Task: estimate the r2SCAN+rVV10//rev-vdW-DF2 result for the reaction RuH(PF2)(PF3)2* → RuH(PF3)2* + PF2* on Ru(0001) (remark: this method puts whole depositions too far uphill; a bond is so stretched that an adsorbate may be little more than its pieces; a ligand is bound by another atom than usual).
Answer: ΔrE for separately adsorbed species 0.28 eV